Simulation summary

half-Heusler MgPdSb [F-43m] was studied in r2SCAN-L, where its heat of formation equals -0.59 eV per atom.